Task: estimate the r2SCAN+U ΔSCF, scaled to measurement result for Li4Ca3Si2N6 (space group P-1).
Answer: E_abs(Eu²⁺, lowest 4f→5d) 1.38 eV and spectral position of the Eu(II) 5d-4f emission 1.10 eV